Calculated properties

* Tl₅AmS₄ (C2/m): r²SCAN+rVV10 plasma frequency 0.63 eV, root mean square (RMS) electron velocity on the Fermi surface 1.44 ×10⁵ m/s, ρ0λ product 196 ×10⁻¹⁶ Ω m², lowest plasma frequency ωp 0.19 eV, largest intraband plasma frequency 0.95 eV, electrical resistivity times electron mean free path (ρ·λ) for transport along the best axis 94.0 ×10⁻¹⁶ Ω m²
* NpB₁₂ (Fm3̄m): r2SCAN size of the spin moment per neptunium atom with spin-orbit interaction included 2.86 μ_B, total spin magnetization with SOC 3.40 μB per formula unit
* Y(SeO3)2 (P21/c): r²SCAN shifted to the HSE06 gap direct absorption onset at α = 10 μm⁻¹ 1.53 eV, ideal solar cell efficiency η (thickness L = 0.5 μm, direct absorption) 30.3 %
* TlV(SO₄)₂ (R3̄): r²SCAN+U formation energy -1.78 eV/atom
* TiCu3Au4 (Pmma): r2SCAN average QTAIM atomic volume of Ti 9.6 Å³, average QTAIM atomic volume of Cu 11.5 Å³, average QTAIM atomic volume of Au 19.1 Å³
* Ta₆Fe₅Rh (Immm): r2SCAN size of the spin moment per tantalum atom with spin-orbit interaction included 0.21 μ_B, size of the spin moment per iron atom with spin-orbit interaction included 1.77 μ_B, size of the spin moment per rhodium atom with spin-orbit interaction included 0.25 μ_B, total spin magnetization with SOC 6.48 μB per formula unit
* TlCu(SeO₄)(OH) (P2₁/m): r²SCAN+U net magnetic moment μ 0.00 μB per atom
* Cu₂Ge(PO₄)₂(OH)₂·4H₂O (P2₁/c): r²SCAN shifted to the HSE06 gap nb(589 nm) 1.56, refractive index at 589 nm at 6° to the c axis 1.59, refractive index (589 nm, nearly ⊥ bc plane) 1.60
* ZrNi2Ge2 (P4/nmm): r2SCAN Vzz at the Zr nucleus 4.96 ×10²¹ V/m², quadrupole asymmetry parameter for zirconium 0.00, magnitude of the Zr quadrupole coupling constant 21.1 MHz, highest nuclear quadrupole resonance frequency of zirconium 6.33 MHz
* La₂NiIrGe₄ (Amm2): r2SCAN bandgap calculated with spin–orbit coupling (SOC) 0.00 eV
* MgAgIn₁₄ (P4/mmm): r2SCAN absorption cross section per unit volume of a small sphere in water from 400 to 700 nm 3.6 μm²/μm³, absorption cross section per unit volume of a small sphere in water from 700 to 1350 nm 0.94 μm²/μm³
* GdAuPb (F-43m): HSE06 calculated electronic band gap 0.00 eV
* Ba₂YMn₂F₁₁ (P3₂): r²SCAN+U 2p orbital population per F atom (occupied states) 5.7, occupied F 2p band centre relative to the VBM -4.22 eV
* Y3Ag3SbS8 (R-3m): r2SCAN bulk modulus B0 61 GPa
* ScCu₈ (I4/mmm): r2SCAN R(450 nm) 48 %, R(550 nm) 52 %, R(633 nm) 66 %, R(650 nm) 69 %
* BaAl2Te4 (P4/nbm): r²SCAN+rVV10 energy above the ground-state hull 0.0 meV atom⁻¹, cohesive energy of the solid 3.88 eV/atom, mass per unit volume 4.75 g/cc, formation enthalpy with spin-orbit coupling -1.052 eV/atom